* fluorine substituting for oxygen in amorphous gallium zinc oxide with Ga:Zn = 5:1, Ga–O bond distances of 1.82, 1.84 and 1.95 Å at this oxygen site before the defect is introduced: HSE06 (relaxed in HSE06) (remark: a learned potential made the glass; not checked against measurements; one site in one model; one of its charges may have a lower form; may include the glass's own relaxation; the ion has left its site, so it's more like an interstitial near a neutral vacancy; includes a lasting rearrangement of the glass) transition level below conduction band (+1/-1) -0.29 eV